Formula; Case; Theory; Remark; Result
hydroxylated monoclinic HfO2(-111), with 2.3 terminal OH and 2.3 bridging OH per nm²; "surface O atom (bonded to H and Hf, and to Ta of the adsorbate; donating an H bond to O; 0.6 Å above the adsorbate-free surface's top heavy atom) beside reacted Ta(NtBu)(NEt2)3 (turned into C16H40N4Ta (with H from the slab, on O)), coverage 0.57 per nm²"; HSE06 ΔSCF on r2SCAN+rVV10 geometries; "its lab check passed, but had no case like this; other products may be lower"; "binding energy Eb of the oxygen 1s level with respect to the vacuum level of the surface without adsorbates (calibrated to one measured line) 535.95 eV; O 1s binding energy shift relative to the substrate peak 0.76 eV"
α-cristobalite SiO2(101) with 4.9 Q³ silanols/nm²; "O atom (in H5O3Si2; bonded to H and O; accepting an H bond from O, donating an H bond to O) of the adsorbed product of the step O-SiH2(SiH3)* + O3 → O-SiH(SiH3)(OOOH)* (earlier: Si3H8 binds at O-H and loses SiH3 as SiH4), coverage 0.61 × 10¹⁴ cm⁻²"; r2SCAN ΔSCF on r2SCAN+rVV10 geometries; "its lab check passed, but had no case like this; the product may have lower forms; less sure, as electrons probably drifted into a level that the hole pulls down"; "binding energy Eb of the oxygen 1s level with respect to the vacuum level of the surface without adsorbates (calibrated to one measured line) 539.39 eV; O 1s binding energy shift relative to the substrate peak 1.42 eV; final-state component of the O 1s CLS (referenced to the substrate line) -0.18 eV"